The recoil ejection of Al from the surface of (110)-oriented aluminum with 6.7 × 10¹⁴ oxygen atoms/cm² added to its bare surface (kick along the outward normal to Al, 7 Al-Al and 4 Al-O bonds to the surface, 1.75 Å below the highest atom, 0.90 nm² cell at 0 K, one trajectory at 8.683 eV recoil) was studied in r2SCAN molecular dynamics, where its magnetic moment within the Al's atomic spheres (at 6.97 fs) equals 0.00 μB, its magnetic moment within the Al's atomic spheres (at 14.47 fs) equals 0.20 μB, its magnetic moment within the Al's atomic spheres (at 21.32 fs) equals 0.13 μB, its magnetic moment within the Al's atomic spheres (at 30.89 fs) equals 0.00 μB, its magnetic moment within the Al's atomic spheres (at 41.97 fs) equals 0.00 μB and its magnetic moment within the Al's atomic spheres (at 52.51 fs) equals 0.00 μB.